Simulation summary

Task: estimate the rev-vdW-DF2 result for the band of the Al-O stretch of O bonded to Al and two Zn (one mode per cell) at the reacting site after the step O-AlCl2* + H2O → O-AlCl(OH)* + HCl (earlier: AlCl3 monomer binds at O-H and loses Cl as HCl) on amorphous InGaZnO4 with a surface OH density of 6.9 nm⁻² (supercell cross-section 1.2 nm²) (remark: one small patch, and a learned potential made the glass; the product may have lower forms).
Answer: mean length of the stretching bonds 1.747 Å

Task: estimate the ωB97X-D3(BJ) result for gaseous YCl2(OtBu)⁺ (doublet, cation of: (tert-butoxo)dichloroyttrium).
Answer: Y-Cl distance (center to ligand) 2.382 Å, Y-O distance 2.187 Å, Cl-Y-Cl angle 117 degrees, smallest Cl-Y-O angle 102 degrees and largest Cl-Y-O angle 104 degrees

Q: What does PBEsol on HSE06 geometries give for a nearest-neighbor Zn(Al)–Zr(Al) pair in 2H-AlN (charge +1, spin 1/2, about Cs symmetry, nucleus: Al with 4 N at 1.87 to 1.90 Å, 1.9 Å from the atom with the most spin, mean of 2 alike)?
A: The quadrupole coupling eQVzz/h of ²⁷Al is 4.19 MHz and the net spin on the atom (in its Voronoi cell) is 0.000 electrons.

Task: estimate the DD-PBE0 on HSE06 geometries result for Mg on In's site next to N on O's site in bixbyite In2O3 (Ia-3) (charge +2, spin 1, on the In site with 6 O at a mean 2.19 Å, about C1 symmetry, nucleus: O with 1 N at 1.26 Å and 1 Mg at 2.16 Å, 1.26 Å from the atom with the most spin).
Answer: isotropic ¹⁷O hyperfine coupling a -24.0 MHz, axial ¹⁷O hyperfine coupling b (A∥ = a + 2b) 25.6 MHz, quadrupole coupling eQVzz/h of ¹⁷O -7.57 MHz and net spin on the atom (in its Voronoi cell) 0.563 electrons

Q: What does r²SCAN give for a Ga atom (bonded to 4 O; 3.70 Å from the defect) at an O vacancy (charge 0; the missing O was bonded to 1 Ga and 3 Zn; nearest metals Zn at 1.7 Å, Zn at 1.8 Å, Zn at 1.9 Å, Ga at 3.0 Å and Zn at 3.2 Å) in amorphous Ga-Zn-O with Ga:Zn = 1:2 (remark: such values missed their lab check; a learned potential made the glass; includes a lasting rearrangement of the glass)?
A: The quadrupole coupling C_Q of ⁷¹Ga is 12.1 MHz and the field-gradient asymmetry η is 0.89.

Task: estimate the r2SCAN+rVV10 result for tetragonal (P4mm) PbZr0.5Ti0.5O3(001) sandwiched between short-circuited Al(001) electrodes (16 cation planes thick, ending in (Zr,Ti)O2 below and PbO above, ordered alloy, fcc Al strained to fit the film, abrupt single-domain model) (remark: not checked against measurements; an electrode reconstructed; carriers spilled into the film in r2SCAN+rVV10, so barriers and fields reflect a pinned band edge, not the interface; such voltages were far off in lab checks, mostly with the wrong sign).
Answer: built-in voltage (top electron barrier minus bottom, at zero displacement field) 0.80 V

Task: estimate the HSE06 result for the Sn(Te) defect in magnesium cadmium telluride (Mg3CdTe4) (P-43m) (ordered alloy, chemical potentials referenced to the elemental phases) (remark: not checked against measurements).
Answer: formation energy with Fermi level at valence band top (charge -2) 7.87 eV

Task: estimate the r2SCAN+rVV10 result for a C atom (bonded to O and 2 C; one of 2 alike) of intact adsorbed Ru(acac)3 on clean Mo(110) (adsorption density 0.65 nm⁻²) (remark: partly dissociated, with a bond stretched by over 18%; at best metastable, as a reacted form is lower).
Answer: bond length C-O 1.27 Å, shortest bond length C-C 1.41 Å, longest bond length C-C 1.50 Å and height above the adsorbate-free surface's top heavy atom 5.1 Å

Q: What does r²SCAN give for Mg-doped SiGe (F-43m, 6.25% of Ge sites substituted, 1.5×10²¹ cm⁻³) (ordered alloy, periodic dopants in charge state q = 0, undoped lattice parameters from r2SCAN) (remark: not checked against measurements)?
A: The mean linear lattice strain if the cell were freed is 0.507 %, the linear lattice strain per dopant density is 3.46 Å³ and the calculated change in the band gap from the dopants' lattice strain alone is 0.023 eV.

Task: estimate the r2SCAN+rVV10 result for the reaction O-Zr(MeCp)2(OMe)* + NH3 → O-Zr(MeCp)2(NH2)* + MeOH (co-reactant's ligand exchange; following O-H* + Zr(MeCp)2Me(OMe) → O-Zr(MeCp)2(OMe)* + CH4; the grafted Zr is bonded to one O of the surface) on α-cristobalite SiO2(101) slab with 4.9 single Si–OH groups per square nanometer of surface (slab area 1.63 nm² per cell) (remark: not checked against measurements).
Answer: adsorption energy before reaction (negative if bound) -0.53 eV, reaction energy (from the separated reactants to the separated products) 0.79 eV, reaction energy (from the separated reactants to the adsorbed products, before desorption) -0.11 eV and desorption energy of the gaseous product 0.89 eV

Q: What does HISS + one-dimensional multiphonon theory with HSE06 coupling give for the Cu(Y) defect in C-type Y2O3 (Y site with 6 O ligands, mean bond length 2.28 Å, net spin moment 1 μB when the charge is -1 and 0 μB when it is -2) (remark: it has rearranged away from the named sites; depends on where the coupling is taken; such values missed their lab check badly, and real capture can be far faster)?
A: The direct multiphonon capture cross-section at 300 K (electron capture at charge -1) is 3.4e-17 cm².

Q: What does rev-vdW-DF2//r2SCAN+rVV10 give for the removal of one surface atom as SiF4(g) on Si(100)-(2×1), with one Br on each dimer atom, after replacing 6.8 Br per nm² by F (1.18 nm² cell) (remark: not checked against measurements; an upper bound)?
A: The removal energy (at the easiest site found, with any ligands taken from the surface) is 3.76 eV.

Task: estimate the PBEsol on r2SCAN geometries result for calcium diffusion by exchange with a vacancy in intermetallic RhAl (Pm-3m) (on the Rh sublattice, in a pair with one Rh vacancy) (remark: not checked against measurements; an upper bound; activation energies built on it missed their lab check).
Answer: migration barrier (in all three dimensions) 3.60 eV and top of the highest hop in which the guest moves (above the lowest guest-vacancy pair) 1.90 eV

Task: estimate the LAK on r2SCAN geometries result for an In atom (bonded to 5 O; to 6 O without the defect; 3.30 Å from the defect) at interstitial H (charge -1; as H on metal; nearest metals Zn at 1.7 Å, In at 2.2 Å, In at 2.4 Å, Zn at 3.1 Å and In at 3.1 Å) in amorphous In-Zn-O with In:Zn = 5:1 (remark: such values missed their lab check, which had only other elements; a learned potential made the glass; usually not the lowest form at this charge; includes a lasting rearrangement of the glass; the sign means little, as η is near 1).
Answer: quadrupole coupling C_Q of ¹¹⁵In -240 MHz

Q: What does rev-vdW-DF2 give for H2* → 2 H* on Cl-precovered Ru(0001) (6.9 Cl/nm²) (cell cross-section 1.02 nm^2)?
A: The H-H distance in the transition state (breaking bond) is 1.18 Å, the magnitude of the transition state's imaginary frequency (rigid slab) is 770 cm-1, the net Bader charge on the adsorbate in the transition state is -0.12 e and the zero-point correction to the forward barrier is 0.00 eV.

Q: What does TASK give for an O vacancy near the interface of amorphous SiO2 on β-Ga2O3(010) (3.7 Å into the β-Ga2O3 from interface 1, at a site bonded to 3 Ga) (remark: one site in one model; a metastable level in HSE06; the same calculation in HSE06 missed its lab check)?
A: The transition level above valence band of β-Ga2O3 (+2/+1) is 2.46 eV and the transition level above valence band of β-Ga2O3 (+1/0) is 2.09 eV.

Q: What does DD-RSH-CAM give for K on Mg's site in MgZn7Se8 (F-43m) (an ordered alloy)?
A: The distance from the K atom to its nearest neighbour, Se (charge +3) is 2.92 Å, the displacement of the K atom from the lattice site (charge +3) is 1.49 Å, the distance from the K atom to its nearest neighbour, Se (charge +1) is 2.88 Å, the displacement of the K atom from the lattice site (charge +1) is 1.17 Å, the distance from the K atom to its nearest neighbour, Se (charge 0) is 2.82 Å and the displacement of the K atom from the lattice site (charge 0) is 0.83 Å.

Q: What does r²SCAN give for the K(i) defect in rhombohedral LaAlO3 (R-3c) (at the global minimum of its migration energy profile) (remark: rough, as the host's stress is far from linear; a rival form or path lies close; not checked against measurements)?
A: The relaxation volume (charge +1, Fermi level at the valence band top) is 26.6 Å³ and the relaxation volume (charge +1, Fermi level at the conduction band bottom) is 25.6 Å³.

Task: estimate the LC-ωPBE-D3(BJ)/SMD//B3LYP-D4 result for the aqueous cleavage of the Si-Si bond of SiF3-SiF3 (a cluster model of silicon) by OH⁻ (3 further explicit waters, etchant at 1 mol/L, associative path) (remark: this method missed its lab check).
Answer: Gibbs energy of the reactant complex relative to the separated reactants (25 °C) 39.4 kJ/mol, Gibbs energy of the first transition state relative to the separated reactants (Si-O forms and H transfer, 25 °C) 46.2 kJ/mol, Gibbs energy of the first intermediate relative to the separated reactants (adduct, 25 °C) -111.5 kJ/mol, Gibbs energy of the second transition state relative to the separated reactants (Si-Si breaks, 25 °C) -55.6 kJ/mol, Gibbs energy of the second intermediate relative to the separated reactants (with the bond broken and a new group on the center, 25 °C) -61.9 kJ/mol and Gibbs energy of the third intermediate relative to the separated reactants (with the bond broken and a new group on the center, 25 °C) -65.2 kJ/mol

Task: estimate the GGA-PBEsol result for the Σ7 (321)[-111] symmetric tilt grain boundary in fcc Cu (cutoff 450 eV, 50-site bicrystal, shortest transverse dimension 4.4 Å, GBs spaced 12 Å, strained in tension along the normal at 0 K with transverse lattice vectors frozen) (remark: not checked against measurements; usually a few % past an instability).
Answer: ideal tensile strength (the highest normal stress) 17.7 GPa

Task: estimate the PBEsol on HSE06 geometries result for a nearest-neighbor Ge(La)–Y(La) pair in A-type La2O3 (charge 0, spin 1/2, about Cs symmetry, nucleus: La with 7 O at 2.38 to 2.72 Å, 3.91 Å from the atom with the most spin, mean of 2 alike) (remark: this charge is never the stable one; the isotropic part lacks core polarization).
Answer: isotropic ¹³⁹La hyperfine coupling a 10.7 MHz and axial ¹³⁹La hyperfine coupling b (A∥ = a + 2b) 1.37 MHz

Task: estimate the r²SCAN result for (Zn, W) co-doped layered hexagonal GaN with 37.5% Zn and 12.5% W on the cation sites, layers held flat (relaxed lattice parameters and positions (zero stress), one Ga24Zn18W6N48 SQS, no configurational averaging) (remark: not checked against measurements; a structure has almost no gap, so the k-mesh may be too coarse; an electronic state is unsure).
Answer: energy relative to the wurtzite phase 225.9 meV per formula unit

Task: estimate the HSE06 result for O vacancy in the vicinity of the a-HfO2/a-La2O3 interface (a-HfO2 side, 3.2 Å from interface 2, site with 3 Hf nearest neighbors) (remark: one site in one model; not converged with the cell's size; a lower structure may be missing; this method missed its lab check).
Answer: effective correlation energy U (charge +1) -0.02 eV

Task: estimate the r²SCAN result for an O atom (bonded to 4 Zn; 3.85 Å from the defect) at an O vacancy holding two H (charge +2; as one H on metal and a hydroxyl; the missing O was bonded to 2 In and 2 Zn; nearest metals Zn at 1.8 Å, In at 2.4 Å, In at 2.4 Å, Zn at 2.8 Å and Zn at 3.6 Å) in amorphous In-Zn-O with In:Zn = 1:5 (remark: such values missed their lab check; a learned potential made the glass).
Answer: quadrupole coupling C_Q of ¹⁷O 5.32 MHz and field-gradient asymmetry η 0.15

Q: What does rev-vdW-DF2 give for a cluster of 2 Mn atoms on the bare GaAs(110) surface (putative global minimum, unreacted with the surface) (remark: the same calculation in r2SCAN+rVV10 missed its lab check; an atom lies within the surface; the heaped form may be barely stable, or a saddle)?
A: The binding energy per atom against isolated adatoms (positive if bound) is 0.27 eV, the energy to detach one atom as an isolated adatom is 0.54 eV and the binding energy per atom against free atoms (positive if bound) is 2.42 eV.

Q: What does B3LYP-D4/C-PCM give for Si–N bond rupture upon HF attack on the silicon nitride model compound Si(OH)3-NH2 in aqueous media (4 additional explicit water molecules, 1 M etchant, associative mechanism) (remark: this method missed its lab check; ωB97M-V's Si-N barriers are far below those from measured etch rates)?
A: The Gibbs energy rise at 25 °C (between the two points that set ωB97M-V's barrier) is 10.0 kJ/mol.

Q: What does r²SCAN give for an O atom (bonded to 1 Ga and 2 Zn at 1.87 to 1.99 Å) in amorphous Ga-Zn-O with Ga:Zn = 1:1 (quenched sample no. 5, free of defects) (remark: such values missed their lab check; a learned potential made the glass)?
A: The quadrupole coupling C_Q of ¹⁷O is -4.35 MHz and the field-gradient asymmetry η is 0.33.

Task: estimate the PBEsol on HSE06 geometries result for an O vacancy (charge +2; 2.8 Å into the amorphous ZrO2 from the interface; nearest its centre are O at 1.6 Å, O at 1.6 Å and Zr at 1.6 Å) in a stack of a-ZrO2 on a-SiO2 (remark: atoms' shifts narrowly missed their lab check; one small model of the interface; includes a wider rearrangement of the stack; atoms move off their sites).
Answer: initial-state O 1s binding-energy shift caused by the defect (one atom 3.3 Å from the defect's centre) 0.88 eV, initial-state O 1s binding-energy shift caused by the defect (one atom 3.4 Å from the defect's centre) 0.10 eV, initial-state Zr 3d binding-energy shift caused by the defect (one atom 3.5 Å from the defect's centre, the lower in value of 2 sorts there) 0.30 eV and initial-state Zr 3d binding-energy shift caused by the defect (one atom 3.5 Å from the defect's centre, the higher in value of 2 sorts there) 0.52 eV

Task: estimate the PBEsol on HSE06 geometries result for the Co(Si) defect in zinc-blende SiC (3C polytype, charge -1, spin 2, about D2d symmetry, nucleus: Si with 4 C at 1.88 to 1.89 Å, 6.16 Å from the atom with the most spin, mean of 4 alike) (remark: not a gapped ground state in this method).
Answer: net spin on the atom (in its Voronoi cell) 0.004 electrons

Task: estimate the r2SCAN ΔSCF result for a Ti atom (bonded to 6 N at 2.05 to 2.13 Å; 3.1 Å from the defect's centre; 2.1 Å into the electrode from the electrode's outer plane against the amorphous HfO2) at interstitial H (1.0 Å outside the electrode's outer plane against the amorphous HfO2) in a stack of junction of amorphous HfO2 and amorphous SiO2 between TiN(001) slabs with its oxygen content raised by 1.7 atoms per square nanometer (remark: atoms' shifts narrowly missed their lab check; one small model of the interface; the stack has a lower, rebuilt form).
Answer: core-level Ti 2p binding-energy shift (relative to the same atom without the defect) 0.08 eV

Task: estimate the ωB97X-D3(BJ) result for gaseous W(CO)4(py)⁺ (doublet, cation of: tetracarbonyl(pyridine)tungsten).
Answer: Hirshfeld charge on the W atom 0.31 e, least positive Hirshfeld charge on one carbonyl ligand 0.05 e, most positive Hirshfeld charge on one carbonyl ligand 0.07 e, Hirshfeld charge on the pyridine ligand 0.44 e, Hirshfeld spin population on the W atom 0.61 and lowest Hirshfeld spin population on one carbonyl ligand 0.00

Task: estimate the rev-vdW-DF2 result for the reaction SiH3N(CH3)2* → SiH2N(CH3)2* + H* on Si-terminated MnP-type RhSi(011) (axes b < a < c) precovered with 3.8 CH2CHCH2 per nm² (cell cross-section 1.58 nm^2) (remark: this method missed its lab check on clean surfaces' barriers; the layer has a lower arrangement that the search missed; the layer rearranges into a higher form than its reference, and a lower one may exist; any barrier to entering the layer is left out).
Answer: energy of the transition state relative to the gas-phase reactant -0.65 eV